{"formula": "dangling bond on a silicon atom with two nitrogen and one oxygen nearest neighbors, in the vicinity of the Si4O5N2/Si(001) interface", "case": "1.9 Å into the amorphous Si4O5N2 from interface 1, total charge +1, reaction: Si-H → bare Si + H on a nearby anion", "xc": "r²SCAN", "remark": "one path at one site in one model; not checked against measurements", "product-state energy relative to the isolated neutral passivated site and a hole at the top of the Si valence band [eV]": 2.86}